Computed values

Compound & Symmetry & Case & Method & Remark & Result \\
\hline
FeTi$_2$S$_2$Se$_2$ & C2/m & (001)-oriented surface, film thickness 10.5 Å & DFT-PBE & doubtful & D(E$_F$) 0.515 states/eV per atom \\
CsCl-type MgSc & - & (110)-oriented surface, film thickness 5.0 Å & RPBE & doubtful & D(E$_F$) 1.654 states/eV per atom \\
MgTiAgTl & F-43m & (110)-oriented surface, film thickness 12.0 Å & DFT (r2SCAN) & - & D(E$_F$) 0.727 states/eV per atom \\
MnCo$_2$ & P-3m1 & (0001)-oriented surface, film thickness 11.9 Å & DFT-PBEsol & doubtful & D(E$_F$) 1.625 states/eV per atom \\
NiSi2 & Fm-3m & - & DFT (r2SCAN) & - & D(E$_F$) 0.270 states/eV per atom; average electron speed at the Fermi level 6.620 10⁵ m/s \\
Rh & Fm-3m & (111)-oriented surface, film thickness 6.5 Å & PBEsol+SOC & - & D(E$_F$) 1.515 states/eV per atom \\
Sn$_3$SiGeC$_3$ & P3m1 & - & rev-vdW-DF2 & - & D(E$_F$) 0.200 states/eV per atom \\
TaNbC$_2$ & P-6m2 & (11-20)-oriented surface, film thickness 7.4 Å & DFT-PBE & - & D(E$_F$) 0.507 states/eV per atom \\
rock-salt HfC & - & - & DFT-PBE & - & D(E$_F$) 0.145 states/eV per atom \\
TaSi$_2$ & - & slab model of the (001) surface, thickness ≈ 8 Å & PBE+SOC & doubtful & D(E$_F$) 0.377 states/eV per atom \\
BaSi & Cmcm & (001)-oriented surface, film thickness 22.5 Å & rSCAN & - & D(E$_F$) 0.266 states/eV per atom \\
Ag & Fm-3m & - & DFT (LDA) & - & D(E$_F$) 0.264 states/eV per atom; average electron speed at the Fermi level 14.22 10⁵ m/s \\